LaAl3(BO3)4 (R32), electrons; r2SCAN with spin–orbit coupling (remark: The electrons are so heavy that they may hop rather than move in bands, which the calculation assumes); thermoelectric power at 900 K and a carrier density of 1e+18 cm⁻³ -823 uV/K; thermoelectric power at 900 K and a carrier density of 1e+19 cm⁻³ -625 uV/K; thermoelectric power at 900 K and a carrier density of 1e+20 cm⁻³ -426 uV/K; thermoelectric power at 900 K and a carrier density of 1e+21 cm⁻³ -227 uV/K
BaInVF₆ (P3m1, trigonal); r2SCAN+U; first moment of the normalized barium partial phonon density of states 82 1/cm; first moment of the normalized indium partial phonon density of states 63 1/cm; first moment of the normalized vanadium partial phonon density of states 319 1/cm; first moment of the normalized fluorine partial phonon density of states 243 1/cm
CdSnSbAs (I2₁2₁2₁, orthorhombic); HSE06 with spin–orbit coupling; intrinsic carrier concentration at 300 K 3.9e+17 cm^-3; intrinsic carrier concentration at 600 K 1.7e+18 cm^-3; intrinsic carrier concentration at 900 K 4.6e+18 cm^-3
chalcopyrite-type ZnGeP₂; HSE; optical dielectric constant 9.67; refraction index 3.11; optical anisotropy Δn 0.036; R (below E_g) 0.263; electronic polarizability 14.1 Å³ per formula unit; vs experiment: electronic permittivity = 10.07 (chalcopyrite), refractive index = 3.14 (at 2300 nm), size of the birefringence = 0.04 (chalcopyrite, approximate)
wurtz-stannite Li₂CdGeO₄, p-type conduction; HSE06 with spin–orbit coupling; thermoelectric power at 300 K and a carrier density of 1e+18 cm⁻³ 729 uV/K; thermoelectric power at 300 K and a carrier density of 1e+19 cm⁻³ 531 uV/K; thermoelectric power at 300 K and a carrier density of 1e+20 cm⁻³ 335 uV/K; thermoelectric power at 300 K and a carrier density of 1e+21 cm⁻³ 161 uV/K
Ba₃CaBi₂O₉ (P3̄m1, trigonal); r²SCAN (remark: has imaginary modes); optical dielectric constant 4.99; refraction index 2.23; optical anisotropy Δn 0.015; R (below E_g) 0.146; electronic polarizability 32.4 Å³ per formula unit; highest polar longitudinal optical phonon frequency 698 1/cm
Sr₂Cu₃O₅ (Cmmm, orthorhombic); PBEsol+U; ν of the strongest IR band 512 1/cm; intensity of the strongest IR band 1605 km/mol; total infrared absorption intensity 5751 km/mol; highest polar longitudinal optical phonon frequency 628 1/cm
Na₆PbO₅ (I4mm, tetragonal); r²SCAN (remark: without LO-TO splitting); highest-frequency Γ mode without LO–TO splitting 554 1/cm
BaAu₂GeSe₂S₂ (C2, monoclinic); HSE06 with spin–orbit coupling; S_undoped(900 K) -71 uV/K
PrAuSn (P6₃mc, hexagonal), p-type conduction; r2SCAN with spin–orbit coupling (remark: The undoped crystal's own electrons and holes change the coefficient by 10 μV/K or more up to 10²⁰ per cm³ at 300 K, up to 10²⁰ at 600 K and up to 10²⁰ at 900 K, and the second set's often at heavier doping and lower temperature too. Those values, of which some even have their sign reversed, hang on the overlap, and on giving electrons and holes the same relaxation time. r2SCAN can close a real gap. In the DFT code and without spin-orbit coupling, HSE06 gives these bands no gap); peak relaxation-time-normalized power factor at 300 K 0.85 ×10¹⁰ W/(m K² s); peak relaxation-time-normalized power factor at 600 K 4.0 ×10¹⁰ W/(m K² s); peak relaxation-time-normalized power factor at 900 K 9.0 ×10¹⁰ W/(m K² s)
CdSc₂Se₄ (Fd3̄m, cubic); r2SCAN and r2SCAN+rVV10; highest polar longitudinal optical phonon frequency 302 1/cm
CaTi2O4-type MgAl₂O₄; r²SCAN; most intense Raman peak 698 1/cm; strongest Raman peak area as % of total spectral area 26; absolute Raman scattering efficiency of the strongest line 3.5 ×10⁻⁹ per cm per sr; total Raman scattering efficiency 13 ×10⁻⁹ per cm per sr; ⟨ε_∞⟩ 3.09; vs experiment: MgAl2O4 (Fd-3m): electronic permittivity = 3 (square of refractive index)